Formula  Symmetry  Case  Theory  Remark  Result
tetragonal BeAg₂SiSe₄  I4̄  -  HSE06  doubtful  hole effective mass (harmonic mean over directions) 0.469 m_e
monoclinic Li₃SbO₄ (lithium orthoantimonate)  P2/c  -  LAK  doubtful  hole effective mass (harmonic mean over directions) 2.036 m_e
tetragonal CaSiN₂ (calcium silicon nitride)  I4̄2d  -  LDA  -  hole effective mass (harmonic mean over directions) 1.293 m_e
rhombohedral NaYTl₂Cl₆  R3̄  -  SOGGA  -  hole effective mass (harmonic mean over directions) 3.504 m_e
rhombohedral KClF₆  R3̄  -  r2SCAN  -  hole effective mass (harmonic mean over directions) 4.090 m_e
trigonal BiSeBr (bismuth selenobromide)  P3m1  free-standing 2D crystal, 2-layer  rVV10  -  hole effective mass (harmonic mean over directions) 1.254 m_e
tetragonal K₃InBr₄  I4/mmm  -  r2SCAN  -  hole effective mass (harmonic mean over directions) 0.428 m_e; isotropic shear modulus μ (Hill approximation) 7.69 GPa; Hill-averaged Young's modulus 20.03 GPa; C11 39.67 GPa; C12 5.42 GPa; C13 5.61 GPa
monoclinic Rb₄IrO₄  C2/m  -  HSE03  doubtful  hole effective mass (harmonic mean over directions) 7.482 m_e
2H-WS2  P63/mmc  sheet, 2 layers  r²SCAN+D3(BJ)  -  hole effective mass (harmonic mean over directions) 0.919 m_e
ZrBrCl  R3m  sheet, 1 layer  r2SCAN  -  hole effective mass (harmonic mean over directions) 0.451 m_e
cubic Cs₂ThI₆  Fm3̄m  -  BEEF-vdW  doubtful  hole effective mass (harmonic mean over directions) 1.280 m_e
tetragonal Zn₂SiGeP₄  I4̄  -  LDA  -  hole effective mass (harmonic mean over directions) 0.268 m_e; isotropic shear modulus μ (Hill approximation) 57.23 GPa; Hill-averaged Young's modulus 142.5 GPa; Γ-point frequency of the computational cell's topmost phonon branch 476.7 1/cm; ΔH_mix relative to ZnSiP₂ (I4̄2d) and ZnGeP₂ (I4̄2d) 0.027 meV atom⁻¹; isotropic Poisson ratio (VRH) 0.245
BeCd3Te2Se2  Cmm2  -  r²SCAN-L  doubtful  hole effective mass (harmonic mean over directions) 0.635 m_e
rhombohedral TaSe₂H  R3m  -  LAK  -  hole effective mass (harmonic mean over directions) 0.806 m_e
cubic Cs₂KCrBr₆  Fm3̄m  -  PBEsol  -  hole effective mass (harmonic mean over directions) 4.372 m_e; isotropic shear modulus μ (Hill approximation) 7.56 GPa; Hill-averaged Young's modulus 19.79 GPa; C11 40.21 GPa; C12 5.77 GPa; C44 4.03 GPa
monoclinic Hf₃TiS₄Se₄  Pm  free-standing 2D crystal, 2-layer  LDA  doubtful: the gap is so narrow that the bands may be inverted  hole effective mass (harmonic mean over directions) 0.164 m_e